Simulation summary

CaMnOS (space group No. 36) by BEEF-vdW (remark: not the ground state) -> highest spin moment of any atom 4.318 Bohr magnetons
ordered Hf0.5Zr0.5TaTe4 (space group No. 164), Te-site I (site 1 of 4), 1 in 24 by rVV10 -> density of states within about 0.4 eV of the Fermi energy 0.511 states/eV per atom
TiTaW2 (space group No. 216) by PBEsol+DMFT -> largest local d moment surviving at long times in the paramagnet 0.181 Bohr magnetons, maximum equal-time d-shell moment 1.608 Bohr magnetons, mass enhancement m*/m 1.064
Fe3Co2 (space group No. 139), (001) slab, 7.0 Å film by r²SCAN -> work function 3.9 eV
Nb2WMo, (110) film, about 9 Å thick by HSE06 -> density of states within about 0.2 eV of the Fermi energy 0.581 states/eV per atom
Na2CdSTe (space group No. 156) by PBEsol -> Debye temperature from elastic constants 207.4 K
Hf2ZrC3 (space group P-3m1), Nb substituting for Zr, 25% Nb by r2SCAN+SOC -> density of states within about 0.4 eV of the Fermi energy 0.164 states/eV per atom
Zn3Ga2Si3N8 (space group Cmm2), neutral N vacancy (next to 1 Ga and 3 Si), 32-atom cell by r²SCAN -> average outward displacement of the defect's nearest neighbors -0.035 Å, max. displacement of host atoms 0.452 Å
BaScAuTe3 (space group No. 63) by PBEsol -> bulk elastic modulus 44 GPa
ordered PbS0.5Se0.5 (space group No. 141) by PBEsol -> enthalpy of formation -0.5 eV atom⁻¹
V8Mo (space group No. 139), (100) slab, 4.5 Å film by HISS -> work function 3.8 eV
Nb6IrNi (space group No. 200) by LDA -> density of states within about 0.4 eV of the Fermi energy 0.901 states/eV per atom
CaPS3, P-site Se in a sheet, 1 in 6 by N12-SX (remark: doubtful: the cell's symmetry or starting geometry may have kept it from a lower structure) -> E_vac − E_CBM 5.2 eV
SrPt2ZnGe (space group No. 119), (100) slab, 10.8 Å film by HSE06 -> density of states within about 0.2 eV of the Fermi energy 0.365 states/eV per atom
Mg3S2Se (space group No. 9), (010) slab, 18.3 Å film by HSE06 -> calculated bandgap energy 4.0 eV
GaSb (space group R-3m), (10-11) surface, 11.1 Å film by HSE06 -> density of states within about 0.2 eV of the Fermi energy 0.330 states/eV per atom
Ba2Pt6GeAs (space group R-3m), (11-20) surface, 10.0 Å film by r²SCAN -> surface energy 0.9 J/m²
Mg2ZnO3 (space group Cmc21), (100) surface, 9.8 Å film by r²SCAN -> ionization potential (IP) 5.6 eV
Pb2CdS3 (space group Imm2), (100) surface, 4.2 Å film by r2SCAN+rVV10 -> ionization potential (IP) 5.3 eV
Ta5VNi2 (space group No. 115) by PET-OMat-S (machine-learned potential) -> polycrystalline shear wave velocity 2.469 km s⁻¹, Debye temperature from elastic constants 327.1 K
Ta8SbS15 (space group No. 156) by HSE03+SOC -> density of states within about 0.4 eV of the Fermi energy 0.490 states/eV per atom
Sr4Cu2Al3 (space group No. 12), (110) slab, 7.8 Å film by HSEsol -> density of states within about 0.2 eV of the Fermi energy 0.664 states/eV per atom
Ta2Nb5N7 (space group P-6m2), P substituting for N (site 3 of 4), 14.3% P by r²SCAN -> lattice constant a 2.989 Å, unit-cell parameter c 20.78 Å, average of the 6 shortest interatomic distances from the doping site 2.475 Å, per-atom volume change ΔV/V0 5.947 %
YAuAgIn (space group F-43m) by PBEsol -> bulk elastic modulus 99 GPa